{"compound": "Li2S4SnZn", "space_group": "No. 31", "method": "r2SCAN+rVV10", "net magnetic moment μ [μ_B/atom]": 0.00}